DFT results

SnTiSSe3, arsenic replacing sulfur (AsS) in a sheet, on 1 of 6 sublattice sites | GGA-PBE | work function φ 5.34 eV
trigonal HfSeTe [P3m1], 2D slab, 4 monolayers | DFT-LDA (remark: doubtful) | work function φ 5.15 eV